Computed values

AgY2Te in #63 by r2SCAN+rVV10 => bulk modulus K 68 GPa
SnIn2MgAs4 in #121 by r2SCAN meta-GGA => heat of formation -0.40 eV per atom